Simulation summary

Formula; Space group; System; Method; Remark; Lowest stable charge state [e]
wurtzite GaN; #186; cobalt substituting for gallium; HSE06; this method missed its lab check; -1